r2SCAN+rVV10 gives the reaction O-H* + O-HfCl3* → (O)2HfCl2* + HCl (later ligand exchange; following O-H* + HfCl4 → O-HfCl3* + HCl; the grafted Hf is bonded to two O and one OH of the surface) on hydroxylated m-ZrO$_{2}$(001) (7.5 bridging OH nm⁻²) (in-plane supercell area 1.07 nm²) (remark: not checked against measurements) a reaction energy (to the separated products) of 2.34 eV, a reaction energy (to the separated products, at the best site found) of 1.57 eV, a reaction energy (to the adsorbed products, before desorption) of 1.85 eV and a desorption energy of the gaseous product of 0.49 eV.